Calculated properties

Q: What does r2SCAN give for MgCdSSe in P3m1?
A: The lattice constant a is 4.192 Å, the lattice constant c is 6.771 Å, the density is 3.993 g/cm³, the mean distance to the nearest neighbour is 2.502 Å and the shortest distance between two atoms is 2.445 Å.

Q: What does PBE give for P replacing S (PS) (site 2 of 2) in Cd8S4Te3Se in P3m1 (12.5% P)?
A: The lattice constant a is 8.738 Å, the lattice constant c is 7.279 Å, the mean distance from the doped site to its 4 nearest neighbours is 2.519 Å and the change in volume per atom is -0.308 %.